Q: What does HSE06+D3(BJ) give for a 2D slab of TiVPtSe$_6$ [Cm] (2 layers) (remark: doubtful: the run may have ended in a false, metastable or unconverged electronic or spin state)?
A: The density of states within about 0.2 eV of the Fermi level is 0.116 states/eV per atom, the spin polarisation near the Fermi level is 47.98 % and the largest spin moment on one atom is 1.621 μB.

Task: estimate the DFT (r2SCAN) result for Sn2Ge6Se3STe4 [Pm] (remark: doubtful).
Answer: hole mass (harmonic mean over directions) 0.065 m_e

Task: estimate the BEEF-vdW result for a (100) slab of Sr$_2$Ca$_2$Bi$_2$S [I4/mmm] (10.3 Å film) (remark: doubtful: it includes the strain energy of another functional's geometry).
Answer: surface energy 0.5 J/m2

Q: What does DFT (PBEsol) give for a (110) slab of YScPd$_2$ [P4/mmm] (9.5 Å film)?
A: The work function is 3.3 eV.

Task: estimate the MEAM (force field) result for a (11$\bar{2}$0) slab of Co$_5$Pd$_3$ [P3m1] (6.5 Å film).
Answer: surface energy 2.0 J/m2

Q: What does PET-OMat-S (machine-learned potential) give for a neutral Ga vacancy in GaAl2As3 [Cmc21] (72-atom cell, from the pure elements)?
A: The formation energy is 3.1 eV.

Task: estimate the HSE06@PBE result for a (001) slab of NaReO$_4$ (sodium perrhenate) [I4$_1$/a] (5.8 Å film).
Answer: electron affinity 3.8 eV

Q: What does SevenNet-0 (machine-learned potential) give for UAu$_2$Al$_2$ [Cmme] (remark: not the ground state)?
A: The volume is 20 Å³/atom.

Task: estimate the optB86b-vdW result for C incorporated on the N sublattice (C$_{N}$) (site 2 of 2) in Ti$_4$N$_3$ [I4/mmm] (16.7% C).
Answer: density of states within about 0.4 eV of the Fermi level 0.572 states/eV per atom

Task: estimate the PET-OMat-S+D3(BJ) (machine-learned potential) result for Au$_2$BrI [P4$_2$cm].
Answer: lowest optical phonon at the zone centre (negative if imaginary) 20.84 cm⁻¹

Task: estimate the r2SCAN+rVV10+SOC result for a neutral vacancy on the Se sublattice (V$_{Se}$) in a sheet of Nb$_2$CSSe (35-atom cell).
Answer: density of states within about 0.4 eV of the Fermi level 0.289 states/eV per atom

Q: What does DFT (r2SCAN) give for Zn incorporated on the Au sublattice (Zn$_{Au}$) (next to 9 Au and 1 In) in Au$_5$In [P4/mmm] (1 in 20)?
A: The substitution energy is -0.3 eV.

Task: estimate the vdW-DF-cx result for Sn incorporated on the Ge sublattice (Sn$_{Ge}$) in chalcopyrite-type zinc germanium phosphide (1 in 16) (remark: doubtful: it includes the strain energy of another functional's geometry).
Answer: substitution energy 0.2 eV

Task: estimate the DFT (r2SCAN) result for Sc$_2$ZnAl$_3$ [R$\bar{3}$m].
Answer: volume 18 Å³/atom

Q: What does DFT (PBEsol) give for a neutral Ga-on-P antisite (site 1 of 3) in Ga4P3As [Cc] (32-atom cell, from the pure elements) (remark: doubtful)?
A: The formation energy is 2.0 eV.

Task: estimate the r2SCAN+D3(BJ)-ATM result for neutral Ta on the Na site (Ta$_{Na}$) in NaSr$_3$TaO$_6$ [R$\bar{3}$c] (44-atom cell).
Answer: net spin moment of the cell 2 μB and largest spin moment on one atom 0.795 μB